First-principles data

Formula  Case  Method  Remark  Result
O vacancy whose neighbors include 2 N in place of 2 O, near the interface of a-HfO₂ on a-SiO₂  1.2 Å into the a-HfO₂ from interface 1  HSE  one site in one model; a nearby site is lower; a lower state of another sort isn't counted; this method missed its lab check  (0/-1) charge transition level above the VBM of amorphous HfO₂ 4.25 eV
interstitial oxygen near the interface between amorphous HfO₂ and the underlying amorphous Al₂O₃  host a-Al₂O₃, depth from interface 1: 1.5 Å, bonded neighbors: 2 O at q = +2, 2 Al and 1 Hf at q = -2  HISS  one site in one model; not converged with the cell's size; the same calculation in HSE06 missed its lab check  (0/-2) charge transition level above the VBM of amorphous HfO₂ 2.52 eV